DFT results

Q: What does r2SCAN+rVV10 with HSE06 band edges give for rhombohedral Al2O3(0001) contacted by Pt(111) (remark: this method failed a lab check: a barrier's change between two metals on one substrate)?
A: The Schottky barrier height for electrons is 4.92 eV and the Schottky barrier height for holes is 3.28 eV.

Q: What does r2SCAN+rVV10 with HSE06 band edges give for HfSe2(0001) on top of Ta2O5(110)?
A: The valence-band offset (HfSe2 minus Ta2O5) is 0.859 eV and the conduction-band offset (HfSe2 minus Ta2O5) is -2.83 eV.

Task: estimate the r2SCAN result for the interface between Lu3Mo and ZrO2 (remark: a learned potential made the glass; this method failed a lab check: effective work function on HfO₂).
Answer: effective gate work function φm,eff 3.60 eV

Task: estimate the r2SCAN+rVV10 with HSE06 band edges result for a bilayer with MgCl2 on top of ZrNI (remark: this method failed a lab check: barrier for holes).
Answer: valence-band offset (ZrNI minus MgCl2) 3.86 eV

Task: estimate the r2SCAN result for the interface between GaPb and ZrO2 (remark: a learned potential made the glass).
Answer: Φm of the separated electrode 3.93 eV and unrelaxed interfacial separation energy per unit area 0.394 J/m2

Q: What does a dielectric-dependent hybrid with spin–orbit coupling give for a β-Al0.5In0.25Ga1.25O3/β-Ga2O3 heterostructure, strained to β-Ga2O3 (001)?
A: The conduction-band offset (β-Ga2O3 minus β-Al0.5In0.25Ga1.25O3) is -0.185 eV, the theoretical energy gap of β-Al0.5In0.25Ga1.25O3 is 5.16 eV and the theoretical energy gap of β-Ga2O3 is 5.04 eV.

Q: What does r2SCAN+rVV10 with HSE06 band edges give for BaCu2O2(100) contacted by Ag(111) (remark: this method failed a lab check: a barrier's change between two metals on one substrate)?
A: The Schottky barrier height for electrons is 1.30 eV and the Schottky barrier height for holes is 1.29 eV.

Q: What does r2SCAN+rVV10 with HSE06 band edges give for Fd-3m La2Zr2O7(110) on F-43m GaAs(110)?
A: The valence-band offset (La2Zr2O7 minus GaAs) is -3.31 eV and the conduction-band offset (La2Zr2O7 minus GaAs) is 0.932 eV.

Q: What does r2SCAN+rVV10 give for MgI2(0001)/MoSe2(0001)?
A: The ideal work of separation is 0.215 J/m2, the minimum atom–atom distance between film and substrate is 3.78 angstrom and the interfacial dipole shift is -0.128 eV.

Q: What does r2SCAN give for Sr0.8Lu0.2O1.1/GaN (remark: a learned potential made the glass)?
A: The density of the dielectric is 5.09 g/cm³ and the insulator ε∞ is 3.30.

Q: What does r2SCAN+rVV10 give for InN(0001)A/InSiTe3(0001)?
A: The ideal work of separation is 1.41 J/m2 and the minimum atom–atom distance between film and substrate is 1.69 angstrom.

Q: What does r2SCAN+rVV10 give for TiN(100)/MgSb2O6(001) (remark: this method failed a lab check: work of separation)?
A: The ideal work of separation is 3.44 J/m2.

Q: What does r2SCAN+rVV10 with HSE06 band edges give for P63/mmc InGaO3(10-12) on Pa-3 MgSe2(100)?
A: The valence-band offset (InGaO3 minus MgSe2) is -2.52 eV and the conduction-band offset (InGaO3 minus MgSe2) is -1.88 eV.

Q: What does r2SCAN+rVV10 give for Pm-3m LaSn3(110) on P4mm BaTiO3(110) (remark: this method failed a lab check: work of separation)?
A: The ideal work of separation is 1.27 J/m2.

Q: What does r2SCAN give for the Ga–Ge(001) interface?
A: The specific interface energy γi is 0.726 J/m2.

Q: What does r2SCAN+rVV10 with HSE06 band edges give for Fm-3m DyH2(110) on Ibam Ba2ZnBi2(011) (remark: this method failed a lab check: a barrier's change between two metals on one substrate; 4f levels left out)?
A: The Schottky barrier height for electrons is 0.0587 eV and the Schottky barrier height for holes is -0.0268 eV.

Task: estimate the r2SCAN+rVV10 result for MoP2(010)/NiF2(110) (remark: this method failed a lab check: work of separation).
Answer: ideal work of separation 0.365 J/m2

Q: What does r2SCAN+rVV10 with HSE06 band edges give for LiBr(100) contacted by TiN(100) (remark: this method failed a lab check: a barrier's change between two metals on one substrate)?
A: The Schottky barrier height for electrons is 2.22 eV and the Schottky barrier height for holes is 3.91 eV.

Q: What does r2SCAN give for the TiW7(112) surface (P4/mmm)?
A: The specific surface energy is 3.40 J/m2.

Q: What does r2SCAN+rVV10 with HSE06 band edges give for a bilayer with Bi2Te3 on top of PtSeS?
A: The conduction-band offset (Bi2Te3 minus PtSeS) is -0.566 eV.

Task: estimate the r2SCAN result for Ca2Au2Pb (P4/mbm).
Answer: energy liberated by reaction with solid Al 0.48 eV per Al atom and first-step mass gain due to Al uptake 5.3 %

Q: What does r2SCAN+rVV10 with HSE06 band edges give for Ba2Bi2O5(100) contacted by TiSi(001) (remark: this method failed a lab check: a barrier's change between two metals on one substrate)?
A: The Schottky barrier height for electrons is 0.586 eV and the Schottky barrier height for holes is 2.14 eV.

Q: What does r2SCAN+rVV10 give for R-3m Ge4As2Te7(0001) on Immm Sr2PdO3(001)?
A: The ideal work of separation is 0.437 J/m2, the minimum atom–atom distance between film and substrate is 3.22 angstrom and the interfacial dipole shift is 1.17 eV.

Task: estimate the a dielectric-dependent hybrid with spin–orbit coupling result for Sr0.5Ca0.5ZrO3/PbTiO3 on KTaO3(001).
Answer: valence-band offset (Sr0.5Ca0.5ZrO3 minus PbTiO3) -1.62 eV, theoretical energy gap of Sr0.5Ca0.5ZrO3 5.98 eV and theoretical energy gap of PbTiO3 2.37 eV